DFT-PBEsol predicts that Si5C3Ge2 (space group #156) has a DOS within ~0.2 eV of EF of 0.294 states/eV per atom. DFT-r2SCAN gives InBi (indium monobismuthide) (space group #187) (+2% strain applied along the [0001] axis) (remark: doubtful: the k-mesh, or the interpolation on it, may be too coarse) a DOS within ~0.2 eV of EF of 0.509 states/eV per atom, a total energy per atom referenced to zero strain of 1.896 meV atom⁻¹ and a σ (uniaxial, tension positive) of 1.139 GPa. DFT-r2SCAN predicts that Sc2MnCo3 (space group P-3m1) has a DOS within ~0.2 eV of EF of 0.476 states/eV per atom, a spin polarization near the Fermi level of -0.74 % and a highest spin magnetic moment among all atomic sites of 3.394 μB. TASK gives Ru7V (space group #187) a DOS within ~0.2 eV of EF of 0.937 states/eV per atom. DFT-PBEsol predicts that FeHf2Si (space group #63) has a DOS within ~0.2 eV of EF of 0.487 states/eV per atom, a spin polarization near the Fermi level of 9.52 % and a highest spin magnetic moment among all atomic sites of 0.532 μB. DFT-r2SCAN gives Pd3ScCd2 (space group #123) a DOS within ~0.2 eV of EF of 0.341 states/eV per atom. rVV10 gives VHfS2Se2 (space group #164) (lattice parameters set to HfTaS2Se2 values) a DOS within ~0.2 eV of EF of 0.310 states/eV per atom, a spin polarization near the Fermi level of 80.94 %, an arithmetic mean of the Voigt and Reuss shear moduli of 19.85 GPa, a Young's modulus (Voigt–Reuss–Hill average) of 49.22 GPa, an elastic modulus C11 of 108.2 GPa and an elastic modulus C12 of 30.40 GPa. DFT-PBEsol predicts that NiCo2W (space group #123) (remark: doubtful: the average over energy may be far from the value at the Fermi level itself, and can even change the other way) has a DOS within ~0.2 eV of EF of 0.518 states/eV per atom. DFT-HSE06 gives Ir6AgPt (space group #123) a DOS within ~0.2 eV of EF of 1.026 states/eV per atom, an arithmetic mean of the Voigt and Reuss shear moduli of 138.0 GPa, a Young's modulus (Voigt–Reuss–Hill average) of 362.6 GPa, an elastic modulus C11 of 480.2 GPa, an elastic modulus C12 of 253.3 GPa and an elastic modulus C13 of 244.2 GPa. Experiment gives Hf3AlN (phase not stated) a shear modulus of 100 GPa (ceramic) and a Young's modulus of 246 GPa (ceramic). DFT-PBEsol gives Hf3AlN (space group Cmcm) a DOS within ~0.2 eV of EF of 0.471 states/eV per atom, an arithmetic mean of the Voigt and Reuss shear moduli of 104.4 GPa, a Young's modulus (Voigt–Reuss–Hill average) of 257.6 GPa, a ν_VRH of 0.234, a longitudinal wave velocity of the polycrystalline aggregate of 5.064 km s⁻¹ and a polycrystalline transverse sound velocity of 2.986 km s⁻¹. AM05 gives Mo2Ti3C2N3 (space group #160) (under 16 GPa) a DOS within ~0.2 eV of EF of 0.412 states/eV per atom. SCAN predicts that AgCd (space group Pm-3m) (+2.25% biaxial strain in the (001) plane, other dimensions held) has a DOS within ~0.2 eV of EF of 0.254 states/eV per atom, an average vF of 15.56 10⁵ m/s, a total energy per atom referenced to zero strain of 9.019 meV atom⁻¹ and an average in-plane stress (tensile positive) of 3.758 GPa. DFT-r2SCAN gives Sn3Ag2Ba (space group #191) a DOS within ~0.2 eV of EF of 0.399 states/eV per atom. DFT-HSE06 gives PtNi5Co4 (space group #38) (applied [100]–[001] shear of +1.8%) (remark: doubtful: the cells may be in different spin or electronic states, so their differences needn't come from the stated change) a DOS within ~0.2 eV of EF of 0.222 states/eV per atom, a spin polarization near the Fermi level of -5.48 % and a highest spin magnetic moment among all atomic sites of 2.272 μB. MVS predicts that Ti2ZrN3 (space group #139) (-1.5% strain applied along the [110] axis) has a DOS within ~0.2 eV of EF of 0.372 states/eV per atom. BLYP predicts that TiC (titanium(IV) carbide) (space group #194) has a DOS within ~0.2 eV of EF of 0.268 states/eV per atom and an average vF of 3.987 10⁵ m/s. DFT (LDA) gives InZr2N (space group #194) (+1% strain applied along the [0001] axis) a DOS within ~0.2 eV of EF of 0.404 states/eV per atom. DFT-PBEsol predicts that FeCr3Hf2 (space group #166) has a DOS within ~0.2 eV of EF of 0.977 states/eV per atom, a spin polarization near the Fermi level of 3.50 % and a highest spin magnetic moment among all atomic sites of 0.388 μB. vdW-DF3-opt1 predicts that Nb3Si2 (space group #127) (under 15 GPa) (remark: doubtful: the average over energy may be far from the value at the Fermi level itself, and can even change the other way) has a DOS within ~0.2 eV of EF of 0.679 states/eV per atom. In the lab, unstrained Mn3Si (D0_3, Fm-3m) shows an ordered moment of 1.72 μB (for Mn, 4.2 K, C site). DFT-PBEsol gives Heusler-type trimanganese silicide (-1% strain applied along the [111] axis) (remark: doubtful) a DOS within ~0.2 eV of EF of 0.997 states/eV per atom, an average vF of 1.800 10⁵ m/s, a spin polarization near the Fermi level of 71.82 %, a highest spin magnetic moment among all atomic sites of 2.207 μB, a spin-orbit-induced magnetic anisotropy energy (positive for an easy axis) of 0.002 meV atom⁻¹ and a magnetocrystalline anisotropy energy density (positive for an easy axis) of 0.037 MJ/m³. LAK gives AlNi2Ti (space group #225) (-0.8% (001) biaxial strain) a DOS within ~0.2 eV of EF of 0.825 states/eV per atom, an average vF of 3.042 10⁵ m/s, a total energy per atom referenced to zero strain of 0.804 meV atom⁻¹ and an average in-plane stress (tensile positive) of -1.374 GPa. DFT (LDA) gives L21 GaCo2Zr (-1% (001) biaxial strain) a DOS within ~0.2 eV of EF of 0.769 states/eV per atom, an average vF of 2.521 10⁵ m/s, a spin polarization near the Fermi level of 19.07 %, a highest spin magnetic moment among all atomic sites of 0.341 μB, a total energy per atom referenced to zero strain of 1.898 meV atom⁻¹ and an average in-plane stress (tensile positive) of -1.497 GPa. MS-B86bl gives AlAg7 (space group #2) a DOS within ~0.2 eV of EF of 0.273 states/eV per atom. DFT-PBEsol gives Au3Ti (space group #59) a DOS within ~0.2 eV of EF of 0.639 states/eV per atom.